First-principles data

HSE06 run on interstitial H near the interface of SiO2 on relaxed Si0.25Ge0.75(001), 8.7 Å into the Si0.25Ge0.75 from interface 1, bonded to 1 Ge + 1 Si at charge +1, bonded to 1 Si at charge -1, Fermi level at the VBM of Si0.25Ge0.75, against H2 molecules (remark: one site in one model; not checked against measurements) finished: defect formation energy in charge state 0 = 1.77 eV